DFT results

[r²SCAN+rVV10] Ca3ZrN4 (I4/mmm, #139): density = 3.94 g/cm³, energy above competing phases = 242 meV/atom, cohesive energy = 5.11 eV/atom, states at Fermi level = 0.43 per eV per atom
[r²SCAN+rVV10] Cs2SiAsP (C2/m, #12): density = 3.96 g/cm³, energy above competing phases = -1 meV/atom, cohesive energy = 3.23 eV/atom
[DFT (r2SCAN)] ferroelectric SrBi2Ta2O9: calculated band gap = 2.9 eV; vs observed: band gap = 3.94 eV (photoconductivity)
[HSE06+D3] ThP2S6 (P42/m): formation energy = -1.0 eV per atom